compound & space group & system & functional & remark & result \\
\hline
manganese aluminum & No. 123 & Sc incorporated on the Mn sublattice, 1/16 substitution & r²SCAN & doubtful: it includes the strain energy of another functional's geometry & substitution energy 0.69 eV \\
Ir1 P1 Te1 & No. 198 & neutral Ir vacancy defect, 24-atom cell, μ$_i$ = μ$_i$(pure element) & r²SCAN & - & defect formation enthalpy ΔH$_f$ 4.47 eV \\
O7 Sr1 V3 & No. 59 & Au incorporated on the vanadium sublattice (10-fold site), Au doping level: 16.7% & PBEsol+DMFT & - & maximum dynamically screened moment of a d shell in the paramagnetic state 1.021 μB; maximum instantaneous local moment of a d shell 1.643 μB \\
Cu6 La1 Si2 & No. 123 & neutral Cu vacancy defect (8-fold site), 36-atom cell, μ$_i$ = μ$_i$(pure element) & PET-OMat-S (machine-learned potential) & - & defect formation enthalpy ΔH$_f$ 0.83 eV \\
Ga1 P1 Ta4 & No. 124 & Zn incorporated on the Ga sublattice, 1/4 substitution & r²SCAN & - & unit-cell edge length a 6.138 Å; c-axis lattice parameter 5.121 Å; average distance from the impurity site to the 10 nearest atoms 2.673 Å; volume change per atom -0.189 % \\
Mn1 P1 Pd1 & No. 129 & neutral Pd vacancy defect, 24 atoms/cell & HSE06 & - & mean density of states in a window of roughly ±0.4 eV centred on E$_F$ 0.330 states/eV per atom; spin polarization around the Fermi energy 9.55 %; M$_{tot}$ per cell 20.95 μB; maximum local spin moment 3.062 μB \\
CaCuBi & Pnma & - & PBEsol & without LO-TO splitting & highest phonon wavenumber at q = 0 (without LO–TO splitting) 209 1/cm \\
Nb1 Pt3 & No. 139 & neutral Pt vacancy defect (site 1 of 2), 36 atoms/cell & BEEF-vdW & - & mean density of states in a window of roughly ±0.4 eV centred on E$_F$ 0.570 states/eV per atom \\
Ca3 Ni4 Sn4 & No. 217 & neutral Ca-on-Sn antisite, 33 atoms/cell & vdW-DF-C09 & - & mean density of states in a window of roughly ±0.4 eV centred on E$_F$ 0.629 states/eV per atom \\
Cd1 Hg3 Mg1 Te5 & No. 44 & - & AM05 & doubtful: it includes the strain energy of another functional's geometry & enthalpy of formation -0.34 eV/atom \\
Cd6 Se1 Te5 & No. 8 & - & r²SCAN & - & average volume per atom 34.2 Å³ per atom \\
barium boride & No. 221 & (311) facet, thickness t = 5.1 Å & HSE06 & doubtful: it includes the strain energy of another functional's geometry & surface energy σ 2.23 J m-2 \\
C2 Ge5 Si7 & No. 5 & neutral C vacancy defect, 56-atom cell, μ$_i$ = μ$_i$(pure element) & HSE06 & - & defect formation enthalpy ΔH$_f$ 2.24 eV \\
Mo3 Ta5 & No. 123 & (110) facet, thickness t = 9.1 Å & r²SCAN & - & electron work function 4.69 eV \\
In1 Pd2 Zr1 & - & slab model of the (110) surface, about 7 Å thick, with aluminum in place of the outermost indium & TASK & - & theoretical bandgap energy 0.00 eV \\
CdGaNO & Pca21 & (010) surface, 13.8 Å film & SOGGA & - & ionization potential 4.90 eV \\